First-principles data

- In2Al3N5 (R3m), neutral Al vacancy (site 2 of 3), 40-atom cell: DFT (LDA) (remark: doubtful: the moment doesn't fit the electron count, so bands are partly filled on this k-mesh) total spin moment per cell 2.396 Bohr magnetons, largest single-site spin moment (m_max) 0.566 Bohr magnetons
- tin molybdenum selenide (SnMoSe4) (Cm): DFT-r2SCAN computed energy gap 0.00 eV